Calculated properties

| crystal | space group | system | method | EA [eV] | lab value |
|---|---|---|---|---|---|
| γ-GaSe | R3m | sheet, 1 layer | revPBE+D3(BJ) | 3.62 | GaSe (phase not stated): electron affinity 3.35 eV |